First-principles data

Calculations on CoF₆LiMgNa (space group R3) with CAM-B3LYP yield a theoretical band gap of 8.73 eV.
With PBEsol, we obtain for a (100)-oriented surface of DyRh₂Si₂ (space group I4/mmm) (4.0 Å film) (remark: doubtful) a density of electronic states g(E) within roughly 0.2 eV on either side of the Fermi level of 1.873 states/eV per atom and a spin polarization around the Fermi energy of -65.70 %.
Calculations on a (010)-oriented surface of LiNa₃O₅W (space group P-1) (11.4 Å film) with PET-OMAD-S (machine-learned potential) yield a surface formation energy of 0.83 J/m2.
With PBEsol, we obtain for Co₆GaGeSc₈ (space group I4/mmm) a volume of 15.5 Å³/atom.
Calculations on a (010)-oriented surface of Cd₂S₂TeZn (space group Cm) (8.3 Å film) with BEEF-vdW yield a theoretical minimum direct energy gap of 1.750 eV.
Calculations on a (101)-oriented surface of Al₂InTi₃ (space group P4/mmm) (8.4 Å film) with rev-vdW-DF2 yield an electron work function of 3.92 eV.
Calculations on Co₄Ni₄Ti (space group I4/mmm) with SOGGA (remark: doubtful: it includes the strain energy of another functional's geometry) yield an E_f of -0.13 eV atom⁻¹.
Calculations on In6AlGaAs2Sb6 (space group Cm) with r2SCAN yield a volume of 32.0 Å³/atom.
With r2SCAN+rVV10, we obtain for a (010)-oriented surface of As₂Ni₃Sb₂ (space group P2₁/c) (9.5 Å film) a density of electronic states g(E) within roughly 0.2 eV on either side of the Fermi level of 0.540 states/eV per atom.
Calculations on ordered Ba₂InTe₁.₅Se₂.₅ (space group P1) with PBEsol yield a theoretical band gap of 0.00 eV.
Calculations on a neutral Si vacancy (site 5 of 5) in Si₁₁Sn (space group P31m) (36-atom cell, Si-rich) with optPBE-vdW (remark: doubtful: it includes the strain energy of another functional's geometry) yield a formation enthalpy of 3.10 eV.
Calculations on a sheet of WMoVSe6 with HSEsol (remark: doubtful: the k-mesh, or the interpolation on it, may be too coarse) yield an E_vac − E_CBM of 4.91 eV.
With HISS, we obtain for a (010)-oriented surface of B₂CoNb (space group Pnma) (7.9 Å film) an electron work function of 4.52 eV.
Calculations on a (110)-oriented surface of AgNiTi (space group I4mm) (11.2 Å film) with LDA yield an electron work function of 4.40 eV.
Calculations on a thin (110)-oriented layer of Ag₃Cu (about 8 Å thick ({100} on the underlying cubic axes), with Au for the outermost Ag) with HSE06 (remark: doubtful) yield a density of electronic states g(E) within roughly 0.2 eV on either side of the Fermi level of 0.294 states/eV per atom.
Calculations on a (001)-oriented surface of IrPZr₂ (space group P2₁/m) (7.1 Å film) with HSE06 yield a theoretical band gap of 0.00 eV.